Calculated properties

zinc blende indium(III) antimonide
functional: r²SCAN
bulk modulus: 42 GPa
measured: bulk modulus = 47.4 GPa (zincblende)

tetragonal MgZnCd2O4 (#115), superlattice, 1/1 stacking
functional: PBEsol
bulk modulus: 118 GPa

tetragonal KLaHfSnO6 (#99), superlattice, 1/1 stacking
functional: MACE-MPA-0+D3(BJ) (machine-learned potential)
bulk modulus: 166 GPa

trigonal HfNbCN (#156)
functional: PET-OMAD-S (machine-learned potential)
bulk modulus: 264 GPa

cubic Mo6SiGe (#200), superlattice, 1/1 stacking
functional: PET-OMat-S (machine-learned potential)
bulk modulus: 234 GPa

orthorhombic MnCoPt3Ni3 (#25), superlattice, 1/1 stacking
functional: PET-OMat-S (machine-learned potential)
bulk modulus: 173 GPa

hexagonal Cs2V2I3Br3 (#187), superlattice, 1/1 stacking
functional: PET-OMat-S+D3(BJ) (machine-learned potential)
bulk modulus: 15 GPa

hexagonal Ta3Ti3BSi2 (#189), superlattice, 1/1 stacking
functional: PET-OMAD-S (machine-learned potential)
bulk modulus: 171 GPa